Calculated properties

Task: estimate the r²SCAN result for Al1 Cu1 Ni1 Zr1 (space group P6_3mc, #186).
Answer: plasma frequency 2.98 eV, rms Fermi velocity 3.18 ×10⁵ m/s, resistivity times mean free path 19.6 ×10⁻¹⁶ Ω m², lowest plasma frequency 2.03 eV, highest plasma frequency 3.35 eV and resistivity times mean free path along best axis 16.0 ×10⁻¹⁶ Ω m²

Task: estimate the r²SCAN result for Cu1 La1 Zn1 (space group Pnma, #62).
Answer: plasma frequency 2.85 eV, rms Fermi velocity 3.42 ×10⁵ m/s, resistivity times mean free path 23.2 ×10⁻¹⁶ Ω m², lowest plasma frequency 2.48 eV, highest plasma frequency 3.04 eV and resistivity times mean free path along best axis 21.0 ×10⁻¹⁶ Ω m²